Computed values

| formula | space group | system | theory | remark | result |
|---|---|---|---|---|---|
| zinc telluride (ZnTe) | - | Al atom occupying a Zn lattice site, charge +1, Td symmetry, local vibrational mode: the only one, 3-fold degenerate | PBEsol at r²SCAN's lattice | - | harmonic wavenumber (64-site cell, one k-point) 292 cm-1 |
| α-cristobalite SiO2(101) with 4.9 single silanols per nm² | - | band of the O-H stretch of weakly hydrogen-bonded OH bonded to Si (the higher in wavenumber of 2 such; 2 modes per cell) at the reacting site before the step O-H* + SiMe3(NEt2) → O-SiMe2(NEt2)* + CH4, 1.6 nm² cell | DFT (PBEsol) | such values missed their lab check in r2SCAN+rVV10 | harmonic wavenumber (intensity-weighted mean) 3589 cm-1 |
| pristine Ru(0001) | - | band of the antisymmetric deformation of CH3 bonded to N (mixed with the umbrella of CH3 bonded to N; the higher in wavenumber of 2 such; 2 modes per cell) at the reacting site before the step NMe2* → NMe* + CH3* (earlier: NMe2 is adsorbed alone), slab model with a cell area of 1.0 nm² | r²SCAN+rVV10 | such values missed their lab check in r2SCAN+rVV10 | harmonic wavenumber (intensity-weighted mean) 1489 cm-1; harmonic wavenumber with D in place of H 1123 cm-1 |
| α-Al$_2$O$_3$(0001) (hydroxylated, bridging OH: 15.3 nm⁻²) | - | band of the Al-O stretch of OH bonded to two Al and Ru (2 modes per cell) at the reacting site after the step Ru(dmbd)(CO)3 → Ru(dmbd)(CO)2* + CO (dmbd = 2,3-dimethylbutadiene), slab model with a cell area of 1.4 nm² | DFT (PBEsol) | such values missed their lab check in r2SCAN+rVV10; the product may have lower forms | harmonic wavenumber (intensity-weighted mean) 585 cm-1 |
| hydroxylated monoclinic HfO2(-111), with 2.3 terminal OH and 2.3 bridging OH per nm² | - | band of the antisymmetric Mo-O stretch of O bonded to Hf and Mo (2 modes per cell) at the reacting site before the step O-H* + O-MoO2Cl* → (O)2MoO2* + HCl (earlier: MoO2Cl2 binds at O-H and loses Cl as HCl), 1.3 nm² cell | DFT (PBEsol) | such values missed their lab check in r2SCAN+rVV10; other bonds also changed, which the equation doesn't show | harmonic wavenumber (intensity-weighted mean) 808 cm-1 |
| otherwise H-covered Si(001)-2×1 | - | band of the antisymmetric B-H stretch of BH2 bonded to two Si (one mode per cell) at the reacting site after the step BH3(g) → BH2* + H* (at neighbouring atoms of two dimers in one row (bare Si and bare Si)), 2.4 nm² cell | DFT (PBEsol) | the product may have lower forms | harmonic wavenumber 2574 cm-1 |
| bare (10$\bar{1}$0) facet of GaN | - | band of the Ga-N stretch of N bonded to three Ga and Hf (mixed with the symmetric Hf-N stretch of N bonded to three Ga and Hf; the higher in wavenumber of 2 such; one mode per cell) at the reacting site after the step HfCl4 → HfCl3* + Cl*, slab model with a cell area of 1.0 nm² | DFT (PBEsol) | the product may have lower forms | harmonic wavenumber 504 cm-1 |
| pristine Ir(111) | - | band of the twist of CH2 bonded to two C (mixed with the bend of CH bonded to two C and Ru; wag of CH2 bonded to C and Ir; the lower in wavenumber of 2 such; one mode per cell) at the reacting site after the step Ru(EtCp)2 → C14H17Ru* + H* (Ru(EtCp)2 dissociates at a C-H bond of an ethyl's CH3), slab model with a cell area of 1.0 nm² | DFT (PBEsol) | such values missed their lab check in r2SCAN+rVV10; the product may have lower forms | harmonic wavenumber 1044 cm-1 |
| bare AlN(10-10) | - | band of the antisymmetric N-C stretch of CH3 bonded to N (mixed with the rock of CH3 bonded to N; the 3rd highest in wavenumber of 3 such; 2 modes per cell) at the reacting site after the step Hf(NMe2)4 → Hf(NMe2)3* + NMe2*, 0.9 nm² cell | r²SCAN+rVV10 | the product may have lower forms | harmonic wavenumber (intensity-weighted mean) 1052 cm-1; harmonic wavenumber with D in place of H 820 cm-1 |
| OH/H-terminated Ge(100)-(2×1) (one of each per dimer, all OH on the same side of the dimer row) | - | band of the bend of OH bonded to Ge (mixed with the antisymmetric N-C stretch of CH3 bonded to N; rock of CH3 bonded to N; one mode per cell) at the reacting site after the step O-H* + Hf(NMe2)4 → O-Hf(NMe2)3* + HNMe2, slab model with a cell area of 1.3 nm² | r²SCAN+rVV10 | the product may have lower forms | harmonic wavenumber 1132 cm-1 |
| β-Si3N4(10-10) with 4.5 NH2 and 4.5 NH per nm² | - | band of the antisymmetric N-H stretch of hydrogen-bonded NH2 bonded to Si (4 modes per cell) at the reacting site before the step N-H* + Hf(NMe2)4 → N-Hf(NMe2)3* + HNMe2, 1.3 nm² cell | DFT (PBEsol) | such values missed their lab check in r2SCAN+rVV10 | harmonic wavenumber (intensity-weighted mean) 3439 cm-1 |
| 2H-tungsten diselenide | #194 | Re–H complex ($\mathrm{Re_{W}}$–$\mathrm{H_{i}}$), 2H polytype, at the measured lattice, charge +1, C2v symmetry, local vibrational mode: the highest of 3 | RPBE | - | harmonic wavenumber (72-site cell, one k-point) 1357 cm-1 |
| amorphous InGaZnO$_4$ surface model (OH coverage = 6.9 nm⁻²) | - | band of the rock of SiH2 bonded to two O (mixed with the skeletal bend at SiH2 bonded to two O; one mode per cell) at the reacting site after the step O-H* + O-SiH2(NHtBu)* → (O)2SiH2* + tBuNH2 (earlier: SiH2(NHtBu)2 binds at O-H and loses NHtBu as tBuNH2), slab model with a cell area of 1.2 nm² | DFT (PBEsol) | such values missed their lab check in r2SCAN+rVV10; one small patch, and a learned potential made the glass; the product may have lower forms | harmonic wavenumber 661 cm-1 |
| bixbyite indium oxide | #206 | Al–Mo complex ($\mathrm{Al_{In}}$–$\mathrm{Mo_{In}}$), charge +3, C1 symmetry, local vibrational mode: the 2nd highest of 3 found about its light atoms, mostly of atoms other than the defect's Al, in a phonon gap | RPBE at r²SCAN's lattice | its lab check passed, but had no case like this; the structure may be metastable in r2SCAN; further local modes may be missing | harmonic wavenumber 278 cm-1 |
| zinc-blende GaAs | F-43m | As on Ga's site next to Be on Ga's site, charge 0, Cs symmetry, local vibrational mode: the 2nd highest of 3 | PBEsol at r²SCAN's lattice | - | harmonic wavenumber (64-site cell, one k-point) 505 cm-1 |
| zinc-blende InP | F-43m | Mg on In's site next to N on P's site, charge -1, C3v symmetry, local vibrational mode: the 2nd highest of 4, 2-fold degenerate | DFT (r2SCAN) | - | harmonic wavenumber 453 cm-1; harmonic wavenumber (64-site cell, one k-point) 454 cm-1; harmonic wavenumber (¹⁵N in place of ¹⁴N at the defect's N) 438 cm-1 |
| gallium antimonide (GaSb) | - | vacancy–H complex ($\mathrm{V_{Sb}}$–$\mathrm{H_{i}}$), charge 0, Cs symmetry, local vibrational mode: the highest of 3, mainly a stretch of Ga-H | DFT (r2SCAN) | - | harmonic wavenumber 1823 cm-1; harmonic wavenumber (64-site cell, one k-point) 1820 cm-1; harmonic wavenumber (D in place of the defect's H) 1298 cm-1 |